| Compound | Symmetry | Method | Result |
|---|---|---|---|
| GaPN2 | Cc, no. 9 | DFT-HSE06 | E_form -0.39 eV atom⁻¹ |
| ordered In0.5Ga0.5S | P21/m, no. 11 | r2SCAN+rVV10 | theoretical Kane parameter Ep for the transition across the lowest direct bandgap 2.46 eV; theoretical absorption onset offset E_onset − Eg 0.21 eV |